Simulation summary

Q: What does PBE give for Al<sub>3</sub>B<sub>2</sub>As<sub>3</sub>Bi<sub>2</sub> (No. 160) (P = 4 GPa)?
A: The density of states within about 0.2 eV of the Fermi level is 0.111 states/eV per atom.